Calculated properties

Formula, Case, Functional, Remark, Result
bare NiAl(110), "surface Al atom (bonded to 6 Ni and 4 Al, and to O of the adsorbate; 0.1 Å above the adsorbate-free surface's top heavy atom; one of 2 alike) beside intact adsorbed CF3COOH, coverage 1.08 per nm²", r2SCAN ΔSCF on r2SCAN+rVV10 geometries, "its lab check passed, but had no case like this", ΔBE(Al 2p3/2) vs. the substrate peak 0.26 eV; initial-state contribution to the Al 2p3/2 core-level shift relative to the substrate peak 0.22 eV; ΔBE_final(Al 2p3/2) vs. substrate peak 0.04 eV
gaseous chlorodimethylaluminium dimer ([AlMe2Cl]2), "Al atom (bonded to 2 C and 2 Cl; one of 2 alike), isolated molecule", HSE06 ΔSCF on r2SCAN+rVV10 geometries, "its lab check passed, but lacked some of these elements", XPS chemical shift of Al 2p3/2 vs. Al bonded to 3 Cl in AlCl3(g) -2.61 eV
gaseous isopropoxodimethylaluminium dimer ([AlMe2(OiPr)]2), "Al atom (bonded to 2 O and 2 C; one of 2 alike), isolated molecule", PBEsol ΔSCF on r2SCAN+rVV10 geometries, "its lab check passed, but lacked some of these elements", XPS chemical shift of Al 2p3/2 vs. Al bonded to 3 Cl in AlCl3(g) -3.68 eV
clean (110)-oriented RuAl surface, "surface Al atom (bonded to 6 Ru and 2 Al, and to W of the adsorbate; 0.3 Å below the adsorbate-free surface's top heavy atom) beside intact adsorbed WCl5, coverage 1.00 per nm²", RPBE ΔSCF on r2SCAN+rVV10 geometries, "its lab check passed, but had no case like this; at best metastable, as a reacted form is lower", ΔBE(Al 2p3/2) vs. the substrate peak -0.35 eV
"hydroxylated α-Al2O3(0001), with 15.3 bridging OH per nm²", "surface Al atom (bonded to 5 O; 1.4 Å below the adsorbate-free surface's top heavy atom) beside the adsorbed product of the step O-MoCl4* + H2O → O-MoCl3(OH)* + HCl (earlier: MoCl5 binds at O-H and loses Cl as HCl), coverage 0.73 per nm²", PBEsol ΔSCF on r2SCAN+rVV10 geometries, "its lab check passed, but had no case like this; the product may have lower forms", ΔBE(Al 2p3/2) vs. the substrate peak 0.38 eV
bare (110)-oriented molybdenum surface, "Al atom (bonded to 3 C, and to 3 Mo of the surface) of intact adsorbed AlMe3, coverage 0.89 per nm²", r2SCAN ΔSCF on r2SCAN+rVV10 geometries, "not checked against measurements; at best metastable, as a reacted form is lower", "core-level Al 2p3/2 binding-energy shift (relative to Al bonded to 3 C in gaseous AlMe3, after adding the adsorbate-free surface's work function) -2.49 eV; initial-state part of the Al 2p3/2 shift (relative to Al bonded to 3 C in gaseous AlMe3, after adding the adsorbate-free surface's work function) 0.63 eV; final-state (screening) part of the Al 2p3/2 shift (relative to Al bonded to 3 C in gaseous AlMe3, after adding the adsorbate-free surface's work function) -3.12 eV"
"AlN(0001), with three F for every four top Al atoms", "surface Al atom (bonded to F and 3 N; 1.8 Å below the adsorbate-free surface's top heavy atom; Al-F 1.80 Å, Al-N 1.88 Å) beside reacted HCl (split into Cl (on Al) and H (on F)), coverage 1.00 per nm²", HSE06 ΔSCF on r2SCAN+rVV10 geometries, "its lab check passed, but had no case like this; the slab has an unscreened polarization field; the slab's own field lowers the top's lines by roughly 0.55 eV against the substrate's; other products may be lower", ΔBE(Al 2p3/2) vs. the substrate peak 0.54 eV
"SiO2(101) (α-cristobalite, single SiOH: 4.9 nm⁻²)", "Al atom (in C4H9AlO; bonded to O and C, and to 2 O of the surface) of the adsorbed product of the step O-AlMe(OiPr)* + H → O-Al(OiPr)(CH2)* + H2 (earlier: AlMe2(OiPr) monomer binds at O-H and loses Me as CH4), coverage 0.61 per nm²", PBEsol ΔSCF on r2SCAN+rVV10 geometries, not checked against measurements; the product may have lower forms, Al 2p3/2 core-electron binding energy shift (ΔCEBE) from Al attached to O and 2 C in gaseous (CH3)2AlOCH(CH3)2 0.06 eV